transition-state theory on r2SCAN+rVV10 (no better than guessing on published processes) predicts that the initial uptake of Mo(CO)6 with no inhibitor on bare Mo(110) versus 4H-SiC(0001), with one OH on each top Si atom (10 Pa precursor partial pressure) (remark: this method missed its lab check on sticking probabilities; first steps on ideal surfaces, not a film's selectivity; this approach missed its lab check on selectivity; uptake on Mo(110) may be too high) has a log10 of the uptake rate ratio, Mo(110) versus hydroxyl-terminated SiC, 150 °C of 17.3, a log10 of the uptake rate ratio, Mo(110) versus hydroxyl-terminated SiC, 250 °C of 14.7 and a log10 of the uptake rate ratio, Mo(110) versus hydroxyl-terminated SiC, 350 °C of 12.8.